{"formula": "chernovite (AsO4Y)", "case": "(100) slab, top layer O, then YAsO2", "xc": "r²SCAN", "calculated surface electronic gap [eV]": 4.46}
{"formula": "LiCaMgSiN3", "sg": "C2/m", "case": "(11-2) surface, ending in Li over MgSiN", "xc": "r²SCAN", "calculated surface electronic gap [eV]": 2.14}
{"formula": "CuAu-ordered Ga0.5Al0.5N(112)", "case": "top layer GaAlN2, then GaAlN2", "xc": "r²SCAN", "calculated surface electronic gap [eV]": 2.65}
{"formula": "CsCl-type CsI(211)", "case": "top layer CsI, then CsI", "xc": "r2SCAN+rVV10", "calculated surface electronic gap [eV]": 4.41}
{"formula": "kyanite-type Al2GeO5(100)", "sg": "P-1", "case": "top layer O (out of AlO2), then AlO (out of AlO2) and O", "xc": "r²SCAN", "calculated surface electronic gap [eV]": 4.27}
{"formula": "KMgP", "sg": "P4/nmm", "case": "(103) surface, ending in KP over Mg", "xc": "r²SCAN", "calculated surface electronic gap [eV]": 1.24}
{"formula": "HfS2(111)", "sg": "Fd-3m", "case": "top layer a half-occupied layer of Hf, then 4 S", "xc": "r²SCAN", "calculated surface electronic gap [eV]": 0.78}
{"formula": "Ga(SO4)F", "sg": "P-1", "case": "(001) surface, ending in half a plane of Ga over O", "xc": "r²SCAN", "calculated surface electronic gap [eV]": 4.64}
{"formula": "FOY(100)", "sg": "P2_1/c", "case": "top layer F, then Y", "xc": "r²SCAN", "calculated surface electronic gap [eV]": 5.04}
{"formula": "FeNbO4(100)", "sg": "C2/m", "case": "top layer O, then Nb", "xc": "r2SCAN+U", "calculated surface electronic gap [eV]": 2.38}
{"formula": "In3RbS5(101)", "sg": "P2/m", "case": "top layer a half-occupied layer of Rb, then Rb and S", "xc": "r2SCAN+rVV10", "calculated surface electronic gap [eV]": 1.59}
{"formula": "Be4CdTe5(100)", "sg": "I-4m2", "case": "top layer Be4CdTe5, then Be4CdTe5", "xc": "r2SCAN+rVV10", "calculated surface electronic gap [eV]": 1.61}
{"formula": "Au3Sb4Y3(100)", "sg": "I-43d", "case": "top layer a half-occupied layer of Y2Au2, then 2 Sb", "xc": "r²SCAN", "calculated surface electronic gap [eV]": 0.00}
{"formula": "ordered GeSe0.75S0.25(110)", "sg": "Pmn2_1", "case": "top layer Se, then Ge", "xc": "r²SCAN", "calculated surface electronic gap [eV]": 0.97}
{"formula": "KSmP4O12", "sg": "C2/c", "case": "(110) surface, ending in O over Sm", "xc": "r²SCAN", "remark": "4f levels left out", "calculated surface electronic gap [eV]": 5.78}
{"formula": "Ba7F8In2Se6(001)", "sg": "C2/m", "case": "top layer a half-occupied layer of BaF2, then Ba", "xc": "r²SCAN", "calculated surface electronic gap [eV]": 1.70}
{"formula": "laurionite (ClHOPb)", "case": "(100) slab, top layer PbH, then O", "xc": "r²SCAN", "calculated surface electronic gap [eV]": 3.85}
{"formula": "SrTi2O5", "sg": "Cmcm", "case": "(001) surface, ending in half a plane of SrO over O", "xc": "r²SCAN", "calculated surface electronic gap [eV]": 2.75}
{"formula": "BeSb2Sn(110)", "sg": "I-42d", "case": "top layer Sb, then BeSn", "xc": "r2SCAN+rVV10", "calculated surface electronic gap [eV]": 0.09}
{"formula": "MgHfO3", "sg": "R3c", "case": "(11-20) surface, ending in O over 2 O", "xc": "r²SCAN", "calculated surface electronic gap [eV]": 4.22}
{"formula": "BaF6MgNi(10-12)", "sg": "P-31c", "case": "top layer 4 F, then MgNi", "xc": "r2SCAN+U", "calculated surface electronic gap [eV]": 4.57}
{"formula": "beta-B4CaO7(100)", "case": "top layer a half-occupied layer of CaO, then B", "xc": "r²SCAN", "calculated surface electronic gap [eV]": 4.82}
{"formula": "ordered Mg0.5Zn0.5S(001)", "sg": "P-4m2", "case": "top layer a half-occupied layer of Zn, then S", "xc": "r²SCAN", "calculated surface electronic gap [eV]": 3.23}
{"formula": "Gd2O4Zn(100)", "sg": "C2/m", "case": "top layer O, then O and Gd", "xc": "r²SCAN", "calculated surface electronic gap [eV]": 3.45}
{"formula": "La3CuSiS7", "sg": "P63", "case": "(10-10) surface, ending in S over S and La", "xc": "r²SCAN", "calculated surface electronic gap [eV]": 2.03}
{"formula": "MnO6Si2Zn(100)", "sg": "C2/c", "case": "top layer O, then O, Si, a half-occupied layer of O and ZnMn", "xc": "r2SCAN+U", "calculated surface electronic gap [eV]": 2.30}
{"formula": "delafossite CuN2Ta(01-18)", "sg": "R-3m", "case": "top layer N, then CuTa", "xc": "r²SCAN", "calculated surface electronic gap [eV]": 0.75}
{"formula": "α-Fe2O3", "sg": "R-3c", "case": "(0001) surface, ending in Fe over 3 O", "xc": "r2SCAN+U", "calculated surface electronic gap [eV]": 1.77}
{"formula": "Ba3Mn2O8(10-11)", "sg": "R-3m", "case": "top layer a half-occupied layer of Ba, then Ba and O", "xc": "r2SCAN+U", "calculated surface electronic gap [eV]": 1.95}
{"formula": "chalcopyrite Sb2SiZn(110)", "case": "top layer Sb2SiZn, then Sb2SiZn", "xc": "r2SCAN+rVV10", "calculated surface electronic gap [eV]": 0.11}
{"formula": "AgAlMg2Se4(001)", "sg": "I-42m", "case": "top layer a half-occupied layer of Mg, then 2 Se", "xc": "r2SCAN+rVV10", "calculated surface electronic gap [eV]": 1.74}
{"formula": "S8V5(11-1)", "sg": "C2/m", "case": "top layer S, then S and V", "xc": "r²SCAN", "calculated surface electronic gap [eV]": 0.16}